Simulation summary

Crystal; Space group; System; Method; Remark; Result
Sr₂AsH; No. 123; Ge_As defect, (001) biaxial strain ε∥ = -1% (ordered-cell indexing), 1 of 8 sublattice sites; PBE; -; N(E) within ~0.4 eV of EF 0.135 states/eV per atom
tetragonal tungsten disilicide; No. 139; ε_biaxial = -3.6%, strain plane (001); revTPSS; -; N(E) within ~0.4 eV of EF 0.149 states/eV per atom
platinum palladium nickel silicide Pt₂PdNiSi₄; No. 6; -; r2SCAN; -; N(E) within ~0.4 eV of EF 0.272 states/eV per atom
NbSiC₂; No. 156; Zr_Nb defect, on 1 of 9 sublattice sites; PBEsol; -; N(E) within ~0.4 eV of EF 0.427 states/eV per atom
WGeSi; No. 107; -; LDA; doubtful: the average over energy may be far from the value at the Fermi level itself, and can even change the other way; N(E) within ~0.4 eV of EF 0.199 states/eV per atom
Nb2MoReS8; Pmm2; neutral Nb vacancy (site 2 of 2), 24-atom cell; LDA; -; N(E) within ~0.4 eV of EF 0.574 states/eV per atom
Ta-Mn-Ru-Al compound TaMnRuAl; No. 216; -; PBEsol; doubtful; "N(E) within ~0.4 eV of EF 0.758 states/eV per atom; DOS spin polarization near EF -59.83 %"
TaSiC₂; No. 156; In_Ta defect (site 2 of 4), x_In = 25%; r2SCAN; -; N(E) within ~0.4 eV of EF 0.231 states/eV per atom